Simulation summary

* Pnma Ru4Si3(010) on a P-3c1 Mg4Nb2O9(0001) substrate: r2SCAN+rVV10 shortest interatomic distance across the interface 2.24 Å, interfacial dipole energy 1.20 eV
* β-AlGa0.75In0.25O3/β-Ga2O3 interface, pseudomorphic on β-Al0.75Ga1.25O3(010): a dielectric-dependent hybrid + SOC (remark: this method failed a lab check: barrier for holes) valence band lineup (first layer measured from the second layer) -0.017 eV
* Ga2Hf2O7/Si3Ge stack: dielectric-dependent PBE0 (remark: a learned potential made the glass; this method failed its lab check) calculated band-gap energy of the gate insulator 5.597 eV
* Pm-3m RbMnF3(100) on C2/c Ba2ZnO3(001): r2SCAN+rVV10 with HSE06 band edges valence band lineup (film measured from the substrate) -0.26 eV, conduction band lineup (film measured from the substrate) 0.76 eV
* Cmc21 Rb2S3(110) on a Fd-3m Si(111) substrate: r2SCAN+rVV10 shortest interatomic distance across the interface 2.24 Å
* monolayer ZrSeS stacked on monolayer WS2: r2SCAN+rVV10 with HSE06 band edges (remark: this method failed a lab check: barrier for holes) valence band lineup (bottom layer measured from the top layer) 0.358 eV
* F-43m BAs(110) on Fd-3m ZnAl2O4(110): r2SCAN+rVV10 with HSE06 band edges valence band lineup (film measured from the substrate) 3.69 eV, conduction band lineup (film measured from the substrate) -0.59 eV
* Sb(0001) on TiSi(001) (FeB structure): r2SCAN+rVV10 work of separation W_sep 0.94 J/m², work of adhesion (lesser of the work of separation and twice the metal surface energy) 0.60 J/m², Young–Dupré contact angle 0 degrees, interlayer distance at the interface 2.28 Å